Computed values

Compound & System & Theory & Remark & Result \\
\hline
SiCl$_2$SiCl$_3$ adsorbed on the Si-terminated CoSi$_2$(111) surface & - & rev-vdW-DF2 & this method missed its lab check & formation energy (against HCl(g), SiH4(g) and H2(g)) -5.22 eV \\
α-cristobalite SiO$_2$(101) surface with 4.9 single silanol groups per nm² & Hf atom (in Cl3HfMgO; bonded to O and 3 Cl) of the adsorbed product of the step Mg-O-H* + HfCl4 → Mg-O-HfCl3* + HCl (earlier: MgCp2 binds at O-H and loses Cp as CpH, then H2O replaces the grafted group's Cp with OH, releasing CpH), surface coverage 0.61 nm⁻² & PBEsol ΔSCF on r2SCAN+rVV10 geometries & not checked against measurements; the product may have lower forms; less sure for a transition metal in a compound & core-level Hf 4f7/2 binding-energy shift (relative to Hf bonded to 4 Cl in gaseous HfCl4) -1.66 eV \\
reaction Ru(dmbd)(CO)* → Ru(dmbd)* + CO* on Ru(0001) & dmbd: 2,3-dimethylbutadiene & r2SCAN+rVV10//rev-vdW-DF2 & the same calculation in rev-vdW-DF2 missed its lab check & activation barrier from the adsorbed reactant 0.36 eV \\
clean α-Al$_2$O$_3$(0001) & F atom (bonded to Mo; F-Mo 1.83 Å; one of 3 alike) of intact adsorbed MoF6, surface coverage 0.73 nm⁻² & PBEsol ΔSCF on r2SCAN+rVV10 geometries & not checked against measurements; partly dissociated, with a bond stretched by over 18%; at best metastable, as a reacted form is lower; a bond of the surface opens; less sure, as electrons probably drifted into a level that the hole pulls down & core-level F 1s binding-energy shift (relative to F bonded to Mo in gaseous MoF6) -2.64 eV \\